DFT results

Ru(acac)3* decomposition to Ru(acac)2* and acac* over Ru(101̄1) (acac: acetylacetonate) was studied in harmonic transition-state theory on r2SCAN+rVV10//rev-vdW-DF2 (remark: the same calculation in rev-vdW-DF2 missed its lab check on barriers; close to its periodic image, so may depend on the cell's size), where its log10(kf/s⁻¹) at 200 °C equals 6.0, its log10(kf/s⁻¹) at 300 °C equals 7.3 and its log10(kf/s⁻¹) at 400 °C equals 8.2. Within harmonic transition-state theory on r2SCAN+rVV10//rev-vdW-DF2, the reaction H2* + O* → OH* + H* on Mo(111) (remark: the same calculation in rev-vdW-DF2 missed its lab check on barriers) is found to have a base-10 logarithm of the per-site forward rate constant in s⁻¹ at 200 °C and unit coverages of 7.7, a base-10 logarithm of the per-site forward rate constant in s⁻¹ at 300 °C and unit coverages of 8.6, a base-10 logarithm of the per-site forward rate constant in s⁻¹ at 400 °C and unit coverages of 9.1 and a log10 of the reverse rate coefficient in s⁻¹ per surface site at 300 °C, for unit coverages of the reacting species of 5.7. the reaction RhCl(CO)2* → RhCl(CO)* + CO* on Rh(111) precovered with 6.0 Cl per nm² (1.01 nm² cell) was studied in harmonic transition-state theory on optB88-vdW//rev-vdW-DF2 (remark: the same calculation in rev-vdW-DF2 missed its lab check on clean surfaces' barriers; an adsorbed state may be short-lived; may be too fast, as any rise to the separated fragments isn't counted), where its log10(kf/s⁻¹) at 200 °C equals 7.6, its log10(kf/s⁻¹) at 300 °C equals 8.6 and its log10(kf/s⁻¹) at 400 °C equals 9.2.